Calculated properties

monoclinic cadmium zinc oxide CdZn₂O₃ (Cm, no. 8), +1.5% shear, axes [100] and [010] by PET-OMAD-S (machine-learned potential) => strain energy Es 0.235 meV/atom, shear stress τ 0.384 GPa
monoclinic Ga₂InBAs₄ (Pm, no. 6), biaxial ε∥ = +3.6%, (001) plane by SevenNet-l3i5 (machine-learned potential) => strain energy Es 15.81 meV/atom, mean biaxial stress (tension positive) 3.063 GPa